First-principles data

formula, space group, case, theory, "near-Fermi-level density of states (DOS, window half-width ≈ 0.2 eV) [states/eV per atom]"
V10Mn(100) slab, "C2/m, #12", 6.9 Å film, PBEsol, 1.338